{"compound": "SrVO3 on diamond(111)", "method": "r²SCAN with HSE06 band edges", "remark": "this method failed its lab check", "barrier height Φ_Bn [eV]": 3.60, "barrier height Φ_Bp [eV]": 1.69}